| crystal | space group | system | method | remark | result |
|---|---|---|---|---|---|
| Zr5CrN6 | Pmmm | - | revPBE | - | DOS within ~0.4 eV of E_F 0.323 states/eV per atom; degree of spin polarisation around E_F 7.35 %; maximum atom-resolved spin moment 2.584 μB |
| CoNiCuAl3 | Pm | - | GGA-PBE | - | DOS within ~0.4 eV of E_F 0.386 states/eV per atom; degree of spin polarisation around E_F -7.37 %; maximum atom-resolved spin moment 0.612 μB |
| HfZrTa2S8 | P2/m | - | PBE+D3(BJ) | - | DOS within ~0.4 eV of E_F 0.346 states/eV per atom |
| Al2NAs | Cm | on the lattice of Ga2NAs | r²SCAN | - | DOS within ~0.4 eV of E_F 0.034 states/eV per atom |
| Tl5Te3 | I4/mcm | (100) in-plane biaxial strain of -1% | GGA-PBEsol | - | DOS within ~0.4 eV of E_F 0.309 states/eV per atom; strain energy 1.193 meV per atom; half-trace of the in-plane stress tensor (compression negative) -0.623 GPa |
| Cu2NiO3 | P42/mmc | +2.4% uniaxial deformation along [110] | LDA | - | DOS within ~0.4 eV of E_F 0.602 states/eV per atom; strain energy 0.503 meV per atom; axial stress under uniaxial loading (tensile positive) 0.695 GPa |
| TaAl12 | Im-3 | - | GGA-PBE | - | DOS within ~0.4 eV of E_F 0.465 states/eV per atom |
| In2MnPbTe4 | I-42m | - | GGA-PBEsol | - | DOS within ~0.4 eV of E_F 0.459 states/eV per atom; maximum atom-resolved spin moment 4.015 μB |
| NbWS3Te | Pm | +0.5% biaxial strain in the (001) plane | optB88-vdW | doubtful | DOS within ~0.4 eV of E_F 0.485 states/eV per atom |
| TaZr2C3 | P-6m2 | - | GGA-PBE | - | DOS within ~0.4 eV of E_F 0.249 states/eV per atom |
| Cr5P4I4 | P3m1 | - | r²SCAN | - | DOS within ~0.4 eV of E_F 0.255 states/eV per atom; degree of spin polarisation around E_F 64.53 %; maximum atom-resolved spin moment 3.104 μB |
| SrLaC12 | P4/mmm | - | optB88-vdW | - | DOS within ~0.4 eV of E_F 0.604 states/eV per atom |
| HfTaNbC3 | P-3m1 | P-3m1 order with 0% unlike pairs | GGA-PBE | - | DOS within ~0.4 eV of E_F 0.277 states/eV per atom; relative energy vs. P3m1 ordering 17.70 meV per atom |
| HfZrTi2W8 | P3m1 | (0001) in-plane biaxial strain of +2.4% | GGA-PBE | - | DOS within ~0.4 eV of E_F 0.591 states/eV per atom; strain energy 22.64 meV per atom; half-trace of the in-plane stress tensor (compression negative) 8.096 GPa |
| Ba2LaTi3O8 | P4/mmm | - | GGA-PBE | - | DOS within ~0.4 eV of E_F 0.345 states/eV per atom |
| Hf2ZrCN2 | C2/m | Immm order | RPBE | - | DOS within ~0.4 eV of E_F 0.256 states/eV per atom |
| BiGaSe2Te | P3m1 | at p = 1 GPa | MS2 | - | DOS within ~0.4 eV of E_F 0.202 states/eV per atom |
| HfMo2CN2 | P3m1 | at p = 2 GPa | GGA-PBEsol | - | DOS within ~0.4 eV of E_F 0.476 states/eV per atom |
| Ba2TaSnO6 | P4/mmm | (001) in-plane biaxial strain of +3% | r2SCAN+SOC | doubtful | DOS within ~0.4 eV of E_F 0.169 states/eV per atom |
| Mg3ScAg4 | P4/mmm | ordered, space group P4/mmm, 50% unlike pairs | GGA-PBE | - | DOS within ~0.4 eV of E_F 0.470 states/eV per atom; relative energy vs. Im-3m ordering -43.22 meV per atom |
| Sn4PtTe10 | P-3m1 | at p = 8 GPa | GGA-PBEsol | - | DOS within ~0.4 eV of E_F 0.480 states/eV per atom |
| Ge4S5Se3 | P3m1 | - | LDA | - | DOS within ~0.4 eV of E_F 0.193 states/eV per atom |
| Mn2CoNiP2 | P21/m | sheared by +1.5% between the [001] and [010] axes | GGA-PBEsol | - | DOS within ~0.4 eV of E_F 0.585 states/eV per atom; degree of spin polarisation around E_F -40.77 %; maximum atom-resolved spin moment 2.364 μB; strain energy 0.879 meV per atom; σ_shear 1.723 GPa |
| CoNi7SiGe7 | Cm | (100) in-plane biaxial strain of +1.5% | GGA-PBEsol | doubtful: the average over energy may be far from the value at the Fermi level itself, and can even change the other way | DOS within ~0.4 eV of E_F 0.340 states/eV per atom |
| Y5Sb3 | P63/mcm | - | WC | - | DOS within ~0.4 eV of E_F 0.764 states/eV per atom |
| MnFe5Ni6 | P4/mmm | (001) in-plane biaxial strain of -3% | LDA | - | DOS within ~0.4 eV of E_F 1.186 states/eV per atom; degree of spin polarisation around E_F 0.51 %; maximum atom-resolved spin moment 2.222 μB |
| Ta5P6 | P63/mcm | (10-10) in-plane biaxial strain of +0.75% | GGA-PBEsol | - | DOS within ~0.4 eV of E_F 0.405 states/eV per atom; strain energy 1.452 meV per atom; half-trace of the in-plane stress tensor (compression negative) 1.923 GPa |
| Th3Tl5 | Cmcm | (001) in-plane biaxial strain of +0.5% | r²SCAN | - | DOS within ~0.4 eV of E_F 0.553 states/eV per atom; strain energy 0.531 meV per atom; half-trace of the in-plane stress tensor (compression negative) 0.620 GPa |
| Ta3SnS6 | P63/mcm | - | PW91 | - | DOS within ~0.4 eV of E_F 0.269 states/eV per atom |
| ZrPbTe4 | Cmc21 | in the unit cell of ZrGeTe4 | PBE+D3(BJ) | - | DOS within ~0.4 eV of E_F 0.244 states/eV per atom |
| WMoN2 | Cc | (010) in-plane biaxial strain of +1.5% | r²SCAN | - | DOS within ~0.4 eV of E_F 0.329 states/eV per atom; strain energy 9.799 meV per atom; half-trace of the in-plane stress tensor (compression negative) 10.31 GPa |
| RuCoPd2Si8 | P2/m | - | GGA-PBE | - | DOS within ~0.4 eV of E_F 0.293 states/eV per atom |